Simulation summary

Task: estimate the DFT-r2SCAN result for PbTi2O5 in Ima2.
Answer: magnetic moment per atom 0.00 μ_B/atom

Q: What does r2SCAN+rVV10 give for Na(H2SO4)(HSO4) in P1?
A: The magnetic moment per atom is 0.00 μ_B/atom.

Q: What does r2SCAN+U give for orthorhombic perovskite RbNbO3?
A: The magnetic moment per atom is 0.00 μ_B/atom.

Q: What does DFT-PBE give for Ti4O5 in I4/m?
A: The magnetic moment per atom is 0.00 μ_B/atom.

Task: estimate the DFT-r2SCAN result for L12 NbIr3.
Answer: magnetic moment per atom 0.00 μ_B/atom

Task: estimate the DFT-PBE result for Pb2S3O6(SO4) in C2.
Answer: magnetic moment per atom 0.00 μ_B/atom

Task: estimate the r2SCAN+rVV10 result for NiSiSe in Pca2_1.
Answer: magnetic moment per atom 0.00 μ_B/atom

Q: What does DFT-r2SCAN give for Li2MoO4 in Fd-3m?
A: The magnetic moment per atom is 0.00 μ_B/atom.